{"formula": "clean copper (111) surface", "case": "dicarbonyl(cyclopentadienyl)cobalt adsorbed on a full inhibitor layer of acetic acid (bound by AcOH → C2H3O2* + ½ H2; 6.7 per nm²), 1.48 nm² slab cell, gas phase at 10 Pa", "xc": "transition-state theory on r²SCAN+rVV10", "remark": "not checked against measurements; with estimated vibrations", "log10 of the equilibrium fractional coverage by the intact molecule, ignoring reactions (250 °C)": -9.7}
{"formula": "clean molybdenum (110) surface", "case": "tricarbonyl(trimethylenemethane)ruthenium adsorbed on a full inhibitor layer of acetic acid (bound by AcOH → C2H3O* + O* + ½ H2; 3.9 per nm²), less one molecule per cell,, 1.54 nm² slab cell, gas phase at 10 Pa", "xc": "transition-state theory on optB88-vdW//r²SCAN+rVV10", "remark": "not checked against measurements; it binds more strongly between the inhibitors; rates may be too high at low temperature; with estimated vibrations", "log10 of the equilibrium fractional coverage by the intact molecule, ignoring reactions (250 °C)": -9.2}
{"formula": "bare TiN(100)", "case": "bis(ethylcyclopentadienyl)ruthenium adsorbed on a full inhibitor layer of p-toluidine (bound by toluidine → C7H8N* + ½ H2; 5.6 per nm²), less one molecule per cell,, 1.78 nm² cell, gas at 10 Pa", "xc": "transition-state theory on r²SCAN+rVV10", "remark": "not checked against measurements; with estimated vibrations", "log10 of the equilibrium fractional coverage by the intact molecule, ignoring reactions (250 °C)": -8.1}
{"formula": "amorphous SiO₂ with 4.1 OH per 100 Å² of surface", "case": "H2 adsorbed on a full inhibitor layer of butanoic acid (bound by nPrCOOH + OH* → C4H7O2* + H2O; 3.4 per nm²), 1.45 nm² slab cell, gas phase at 10 Pa", "xc": "transition-state theory on optB88-vdW//r²SCAN+rVV10", "remark": "r2SCAN+rVV10 missed its lab check on layers' densities and losses; one patch of a glass that a learned potential made; the slab has a lower form", "log10 of the equilibrium fractional coverage by the intact molecule, ignoring reactions (250 °C)": -6.8}